Computed values

LaAgSnSe3 (P21/m, monoclinic), T = 300 K by r²SCAN+rVV10 -> lattice thermal conductivity (a) 0.67 W/(m K), lattice thermal conductivity (b) 1.0 W/(m K), lattice thermal conductivity (c) 0.78 W/(m K)
PO2F (P212121, orthorhombic) by r²SCAN and r²SCAN+rVV10 -> highest polar longitudinal frequency 1428 cm-1
Ca3Sb2 (P-3m1, trigonal) by HSE06 -> electronic permittivity 7.70, refractive index 2.78, birefringence 0.115, reflectance below the gap 0.221, electronic polarisability 27.5 Å³ per formula unit
Sc4AsTe3 (Cmmm, orthorhombic) by r2SCAN -> superconducting temperature at other mu star (0.10) 0.11 K, superconducting temperature at other mu star (0.16) 0.00 K
Ca2WO5 (C2, monoclinic) by r2SCAN -> mean phonon frequency (Ca) 232 cm-1, mean phonon frequency (W) 191 cm-1, mean phonon frequency (O) 442 cm-1
chalcopyrite ZnGeSb2, T = 600 K by r²SCAN+rVV10 -> cubic forces at classical thermal displacements percent of harmonic 25, four phonon percent of heat carrying phonons scattering 24, tunnelling percent of conductivity 2
Y3NbO7 (C2221, orthorhombic) by r2SCAN -> mean longitudinal polar phonon 73 meV
AgGaTeSe (I212121, orthorhombic), holes by HSE06 + spin-orbit coupling -> highest power factor over relaxation time (300 K) 6.0 ×10¹⁰ W/(m K² s), highest power factor over relaxation time (600 K) 19 ×10¹⁰ W/(m K² s), highest power factor over relaxation time (900 K) 32 ×10¹⁰ W/(m K² s)
Lu4Hf3O12 (P-1, triclinic), T = 600 K by r2SCAN -> lattice thermal conductivity within one 100 nm grain (a) 2.3 W/(m K), lattice thermal conductivity within one 100 nm grain (b) 2.6 W/(m K), lattice thermal conductivity within one 100 nm grain (c) 2.1 W/(m K)
Ca5Si2N6 (C2/m, monoclinic) by r2SCAN -> mean on site force constant (Ca) 132 N/m, mean on site force constant (Si) 514 N/m, mean on site force constant (N) 239 N/m
YMn2Ge2 (I4/mmm, tetragonal) by r2SCAN -> mean linear thermal expansion at 300 K 13.4 ppm/K, mean linear thermal expansion from 300 to 1000 K 13.8 ppm/K, fully quasi harmonic thermal expansion at 300 K 14.3 ppm/K, electrons part of thermal expansion -0.1 ppm/K, mean Gruneisen parameter at 300 K 1.53, thermal pressure at 300 K 3.3 MPa/K
Ag3NbTe2Se2 (Cmm2, orthorhombic) by r²SCAN+rVV10 -> energy above hull 75 meV/atom, cohesive energy 3.68 eV/atom, density 5.71 g/cm³, formation energy with spin-orbit coupling -0.345 eV/atom